Simulation summary

Task: estimate the evGW0@r²SCAN result for BaBO3 in P1 (at 3 GPa).
Answer: calculated energy band gap 5.8 eV

Task: estimate the HSE12s+SOC result for Ti2Ta4C3 in P3m1.
Answer: calculated energy band gap 0.0 eV

Task: estimate the DFT-HSE06 result for MnCo in Pmma (at 4 GPa).
Answer: V/N 10 Å3/atom

Task: estimate the OFR2 result for RhYC2 in Amm2 (+2% uniaxial strain parallel to [010]).
Answer: calculated energy band gap 0.0 eV